reaction MoO2(acac)2* + O* → MoO2(CH3C(O)CHC(CH2)O)(acac)* + OH* on Mo(321), acac: acetylacetonate by harmonic transition-state theory on r2SCAN+rVV10//rev-vdW-DF2 (remark: the same calculation in rev-vdW-DF2 missed its lab check on barriers; the barrier may be far too high, as the path may not begin at the reactant's lowest pose) -> log10 of the forward rate constant in s⁻¹ (200 °C, per site at unit coverages) -6.8, log10 of the forward rate constant in s⁻¹ (300 °C, per site at unit coverages) -3.3, log10 of the forward rate constant in s⁻¹ (400 °C, per site at unit coverages) -0.9, log10 of the backward rate constant in s⁻¹ (300 °C, per site at unit coverages) -12.5
amorphous Al2O3 with 7.2 OH/nm², reaction MoCl5 → MoCl4* + Cl* at a full inhibitor layer of HCOOH (bound by HCOOH + OH* → CHO2* + H2O; 4.5 per nm²), less one molecule per cell,, cell footprint 1.11 nm², gas pressure set to 10 Pa by transition-state theory on HSE06-D3(BJ)//r2SCAN+rVV10 (remark: not checked against measurements; from a constrained structure, not a true saddle; one patch of a glass that a learned potential made; the product can fall back, so it assumes a further step that takes 1 s; the slab has a lower form; with estimated vibrations) -> log10 of the net rate per site in s⁻¹, ignoring competing reactions (250 °C) -19.6, log10 of the net rate per site in s⁻¹, ignoring competing reactions (400 °C) -16.8, log10 of the net rate per site in s⁻¹, ignoring competing reactions (550 °C) -16.2
adsorbate-free W(110) against non-crystalline Si3N4 with 4.3 NH2 and 4.3 NH per square nanometre, initial uptake of tetrakis(dimethylamido)hafnium after the inhibitor iodoethane (100 Pa; a layer with a one-molecule gap in each cell wherever it stays), at 10 Pa precursor by transition-state theory on rev-vdW-DF2//r2SCAN+rVV10 (no better than guessing on published processes) (remark: this method missed its lab check on sticking probabilities; first steps on ideal surfaces, not a film's selectivity; one patch of a glass that a learned potential made; the slab has a lower form; this approach missed its lab check on selectivity; uptake on W(110) may be too high) -> log10 of the uptake rate on W(110) over that on Si3N4 (150 °C) -6.1, log10 of the uptake rate on W(110) over that on Si3N4 (250 °C) -4.9, log10 of the uptake rate on W(110) over that on Si3N4 (350 °C) -4.2
dried amorphous SiO2, with strained, exposed Si and 1.4 free OH per nm², O atom (bonded to S) of intact adsorbed MeSO3H, coverage 0.69 per nm² by r2SCAN ΔSCF on r2SCAN+rVV10 geometries (remark: its lab check passed, but had no case like this; one small patch, and a learned potential made the glass; the surface is metastable, as it has a lower form; at best metastable, as a reacted form is lower) -> core-level O 1s binding energy (from the vacuum level of the adsorbate-free surface, calibrated to one measured line) 538.99 eV, core-level O 1s binding-energy shift (relative to the substrate's own line) 0.83 eV, initial-state part of the O 1s shift (relative to the substrate's own line) 0.67 eV, final-state (screening) part of the O 1s shift (relative to the substrate's own line) 0.16 eV
elementary step CH2CH* → CH2C* + H* at the Co/Si-terminated (100) surface of CoSi by RPBE//rev-vdW-DF2 -> activation barrier from the adsorbed reactant 1.38 eV
CsCu4Se3 [P4/mmm], r2SCAN structure by HSE06 + Boltzmann transport with a constant relaxation time (remark: the same calculation in r2SCAN missed its lab check on Hall coefficients for a constant mean free path; so anisotropic that a polycrystal's value can lie far from the mean) -> ordinary weak-field Hall coefficient at 295 K (negative if electron-like) (field along a) 5.09 ×10⁻¹⁰ m³/C, ordinary weak-field Hall coefficient at 295 K (negative if electron-like) (field along c) 5.28 ×10⁻¹⁰ m³/C, ordinary weak-field Hall coefficient at 295 K (negative if electron-like) (averaged over directions) 5.16 ×10⁻¹⁰ m³/C
melt-quenched amorphous InGaZnO4 (quench rate 270 K/ps), Ga atom (bonded to 5 O; 3.37 Å from the defect) at an O vacancy (charge 0; the missing O was bonded to 2 In and 1 Ga; nearest metals In at 1.7 Å, In at 2.1 Å, Ga at 2.4 Å, Ga at 3.1 Å and Ga at 3.4 Å) by r2SCAN meta-GGA (remark: not checked against measurements; a learned potential made the glass; the structure isn't a minimum in HSE06; with the core hole its sign may differ) -> initial-state Ga 1s binding-energy shift (relative to its element's mean in the defect-free film) 0.10 eV, initial-state Ga 1s binding-energy shift (relative to the same atom without the defect) -0.02 eV
LiNbO3 [No. 161], LiNbO3-type crystal, [01-1-1] shear loading on (01-12), cell otherwise free to relax by r2SCAN meta-GGA -> lowest phonon frequency (over a small supercell's wavevectors without the translations, negative if imaginary, at 15.8% shear strain) 2.94 THz
AlMe2Cl adsorbed on bare wurtzite ZnO(10-10), coverage 0.75 × 10¹⁴ cm⁻², molecular state by rev-vdW-DF2//r2SCAN+rVV10 (remark: not checked against measurements; counts from the monomer, though the vapour can be largely dimers; at best metastable, as a reacted form is lower in r2SCAN+rVV10) -> adsorption energy (negative if bound) -2.48 eV
amorphous In-Zn oxide (In:Zn = 1:1), O atom (neighbours Zn at 1.93 Å (which has 4 O), Zn at 1.96 Å (2 O), Zn at 1.97 Å (5 O), In at 2.12 Å (5 O); 3.06 Å from the defect) at an O vacancy (charge 0; the missing O was bonded to 1 In and 3 Zn; nearest metals Zn at 1.4 Å, Zn at 1.8 Å, Zn at 1.9 Å, In at 2.3 Å and Zn at 3.0 Å), 1 eV broadening, energy scale calibrated to ZnO's measured peak by r2SCAN with a full core hole (remark: such values missed their lab check; a learned potential made the glass) -> onset of the O K-edge absorption (where the cross-section reaches 0.25 Mb) 532.25 eV, centroid of the O K-edge absorption (over 528 to 548 eV) 538.79 eV, peak energy of the O K-edge absorption (1st of 3 peaks) 534.3 eV, peak energy of the O K-edge absorption (2nd of 3 peaks) 536.3 eV, peak energy of the O K-edge absorption (3rd of 3 peaks) 545.2 eV
elementary step CH3CCHC(CH2)O* → CH3CCHCCH2* + O* at the Al/Co-terminated (110) surface of CoAl by r2SCAN+rVV10//rev-vdW-DF2 (remark: not checked against measurements; the slab's lower magnetic state isn't used) -> reaction energy (each species adsorbed separately) -0.66 eV
Si(111), with one H on each top Si atom, etch step (*Si)3Si• + HCl(g) → (*Si)3SiCl + H(g) (the dangling bond taking Cl from HCl), 1.15 nm² cell by transition-state theory on r2SCAN+rVV10 (remark: this method missed its lab check on barriers; semilocal DFT tends to lower or remove radicals' barriers) -> log10 of the rate of crossing the barrier in s⁻¹ (from the gas at 1 Torr, per free site, 25 °C) -3.0, log10 of the rate of crossing the barrier in s⁻¹ (from the gas at 1 Torr, per free site, 250 °C) -0.1, log10 of the rate of crossing the barrier in s⁻¹ (from the gas at 1 Torr, per free site, 600 °C) 1.7, log10 of the rate constant of crossing the barrier in s⁻¹ (from the adsorbed state, 25 °C) 3.0, log10 of the rate constant of crossing the barrier in s⁻¹ (from the adsorbed state, 250 °C) 7.2